Computed values

formula & case & method & remark & transition level above valence band of Si0.5Ge0.5 (0/-1) [eV] & transition level below conduction band of Si0.5Ge0.5 (0/-1) [eV] & transition level above valence band of amorphous SiO2 (0/-1) [eV] & transition level below conduction band of amorphous SiO2 (0/-1) [eV] & transition level above valence band of Si0.5Ge0.5 (0/-2) [eV] & transition level below conduction band of Si0.5Ge0.5 (0/-2) [eV] \\
\hline
O interstitial near the interface of SiO$_2$ and Si$_{0.5}$Ge$_{0.5}$(001) strained to Si & 0.1 Å from interface 1 inside Si$_{0.5}$Ge$_{0.5}$, charge-dependent bonding: 2 Si at 0, 2 Si at -2 & DFT-HSE06 & one site in one model; one charge is only metastable; its rebonding leaves an atom further out short of a bond; this method missed its lab check & 3.11 & -2.38 & 7.11 & 0.37 & 1.77 & -1.03 \\